Computed values

crystal, symmetry, system, observed, method, remark, result
La2CoO4 (lanthanum cobalt oxide), "Cmmm, No. 65", -, "La2CoO4 (phase not stated): ordered moment 2.9 μB (single crystal, for Co, same in both magnetic phases, not corrected for zero-point reduction, neutron diffraction)", PBEsol, not the ground state, highest spin moment of any atom 0.866 μB
MgGa2GeN4, "Pmm2, No. 25", (001)-plane biaxial strain: +1%, -, PET-MAD-S 1.6 (machine-learned potential), -, volume 12 Å^3/atom
CdZn3SSe3, "R3m, No. 160", [1-100] axis strained uniaxially by -1%, -, r2SCAN, -, CBM effective mass 0.13 m0
B20 CoGe, "P2_13, No. 198", pressurized to 15 GPa, -, SevenNet-0 (machine-learned potential), -, volume 12 Å^3/atom
Ga4AlAsPSb3, "P1, No. 1", -, -, PBE, -, ΔE relative to the P1 ordered structure (80% unlike pairs) 3.903 meV per atom
BiSbSeTe2, "P1, No. 1", -, -, r²SCAN+D3(BJ), -, volume 32 Å^3/atom
rutile SnO2, -, (110)-plane biaxial strain: -0.75%, -, PET-MAD-S 1.6+D3(BJ) (machine-learned potential), -, ΔE vs. the undeformed cell 2.467 meV per atom; average in-plane stress (tensile positive) -4.362 GPa
CoNi5O6 (cobalt nickel oxide), "P-3m1, No. 164", (0001)-plane biaxial strain: +1.2%, -, PBEsol, -, unit-cell edge length a 2.938 Å; c 14.24 Å; theoretical density 6.995 g/cm^3; average distance from each atom to its closest neighbor 2.067 Å; shortest Co–X distance (X in the first shell) 2.099 Å; longest Co bond length in the first coordination shell 2.099 Å
Hf2NbTi5Si8 (hafnium niobium titanium silicide), "Pmm2, No. 25", -, -, r2SCAN, -, volume 16 Å^3/atom
Si7Ge3Sn4, "R3m, No. 160", pressurized to 1.5 GPa, -, MACE-MPA-0 (machine-learned potential), -, volume 24 Å^3/atom
TeMoO6, "P2_1/m, No. 11", -, -, SevenNet-l3i5 (machine-learned potential), -, lowest optical phonon frequency at Γ (imaginary shown as negative) -132.5 cm-1
ScAuGe (scandium gold germanide), "P6_3mc, No. 186", pressurized to 15 GPa, -, TPSS, doubtful, electronic DOS in a window of about ±0.2 eV centered on the Fermi energy 0.228 states/eV per atom
LuS (lutetium sulfide), "F-43m, No. 216", -, -, r²SCAN+D3(BJ), -, electronic DOS in a window of about ±0.2 eV centered on the Fermi energy 0.433 states/eV per atom; average Fermi velocity 6.528 10⁵ m/s; energy relative to the rock-salt phase 436.0 meV per atom
Sb2Te3, -, "sheet, +1.5% biaxial strain in its plane", -, r2SCAN, -, ionization potential 5.1 eV
NbBGe2, "P3m1, No. 156", -, -, PBEsol, without LO-TO splitting, top zone-centre optical mode 534 cm-1
CdSn2O3 (cadmium tin oxide), -, "two-dimensional crystal, in the MgSn2O3 lattice", -, PBE, -, average distance from each atom to its closest neighbor 2.211 Å; z_max − z_min of the atomic positions 2.308 Å; average Cd-site bond length (4 nearest neighbors) 2.208 Å
In2GaAlO6 (indium gallium aluminum oxide), "R3, No. 146", -, -, PBE, -, volume 11 Å^3/atom
NaSrIn3P4 (sodium strontium indium phosphide), "P-43m, No. 215", -, -, r²SCAN+D3(BJ), -, hole effective mass (harmonic mean over directions) 0.297 m0
PdNiGe2 (palladium nickel germanide), "Pmn2_1, No. 31", -, -, PBEsol, -, volume 15 Å^3/atom
Ge3Si7, "Imm2, No. 44", (001)-plane biaxial strain: -1.5%, -, Tersoff (force field), -, volume 20 Å^3/atom
MnFePdNi5, P4/mmm, -0.75% biaxial strain in the (001) plane, -, PBEsol, -, unit-cell edge length a 3.551 Å; c 7.145 Å; theoretical density 9.412 g/cm^3; average distance from each atom to its closest neighbor 2.493 Å; shortest Mn–X distance (X in the first shell) 2.487 Å; longest Mn bond length in the first coordination shell 2.511 Å
W-Mo-Ru compound WMoRu6, "P-6m2, No. 187", (0001)-plane biaxial strain: +2%, -, PET-OMat-S (machine-learned potential), -, ΔE vs. the undeformed cell 17.75 meV per atom; average in-plane stress (tensile positive) 9.206 GPa
Sr2TiRuO6 (strontium titanium ruthenium oxide), "P4/mmm, No. 123", pressurized to 2 GPa, -, PBEsol, -, electronic DOS in a window of about ±0.2 eV centered on the Fermi energy 0.357 states/eV per atom
zinc-blende AlAs, -, (001)-plane biaxial strain: +1.5%, unstrained AlAs (F-43m): smallest direct gap 3.13 eV (Γ point), HSE06@PBE, -, calculated minimum vertical band gap 2.542 eV
B2 NiAl, "Pm-3m, No. 221", in the IrAl lattice, "unstrained NiAl (CsCl structure, Pm-3m): band gap 0 eV (metallic, no gap)", PBE, -, calculated Eg 0.0 eV
Ca2CdSnCl8 (calcium cadmium tin chloride), "P4mm, No. 99", -, -, HSE06@PBE, -, calculated minimum vertical band gap 3.485 eV
rock-salt RbCl, "Fm-3m, No. 225", -, band gap 8.2 eV (NaCl type), GW (G0W0 from PBE), -, calculated minimum vertical band gap 7.853 eV
Mn-Ru compound MnRu3, "P4/mmm, No. 123", in the MnFe3 lattice, -, PBE, -, net spin moment 0.5 μB per atom
Ni6SiSe2, I4mm, -, -, PET-OMat-S (machine-learned potential), -, ΔHf -0.3 eV atom⁻¹
α-MnTe, "P6_3/mmc, No. 194", (0001)-plane biaxial strain: -1%, -, PBE+rVV10L, -, net spin moment 0.0 μB per atom
LiNO3, "R-3c, No. 167", -, "a = 4.68, c = 15.23 Å (G0_1 type), density 2.38 g/cm³ (hexagonal)", PBEsol, -, unit-cell edge length a 4.688 Å; c 14.89 Å; theoretical density 2.424 g/cm^3; average distance from each atom to its closest neighbor 1.435 Å; shortest Li–X distance (X in the first shell) 2.132 Å; longest Li bond length in the first coordination shell 2.132 Å
MoTeSe, "R3m, No. 160", -, -, PBE+D3(BJ), -, unit-cell edge length a 3.388 Å; c 19.59 Å; theoretical density 7.739 g/cm^3; average distance from each atom to its closest neighbor 2.593 Å; shortest Se–X distance (X in the first shell) 2.536 Å; longest Se bond length in the first coordination shell 2.536 Å